Simulation summary

Q: What does binary-encounter-Bethe (BEB) theory on Hartree-Fock orbitals with an ωB97M-V threshold give for gaseous GaMeEt (name: ethyl(methyl)gallium) (remark: this method missed its lab check)?
A: The peak total electron-impact ionization cross section is 12.1 Å².

Task: estimate the binary-encounter-Bethe (BEB) theory on G0W0 levels//ωB97X-D3(BJ) result for gaseous TiCp(OMe)2 (name: (cyclopentadienyl)dimethoxotitanium) (remark: not checked against measurements).
Answer: peak total electron-impact ionization cross section 26.0 Å² and electron energy at the peak of the ionization cross section 77 eV

Task: estimate the binary-encounter-Bethe (BEB) theory on G0W0 levels//ωB97X-D3(BJ) result for gaseous AlCl2(NMe3) (name: dichloro(trimethylamine)aluminium) (remark: this method missed its lab check).
Answer: peak total electron-impact ionization cross section 21.4 Å²

Q: What does binary-encounter-Bethe (BEB) theory on G0W0 levels//ωB97X-D3(BJ) give for gaseous SiF4(thf) (name: tetrafluoro(tetrahydrofuran)silicon) (remark: this method missed its lab check)?
A: The peak total electron-impact ionization cross section is 18.4 Å².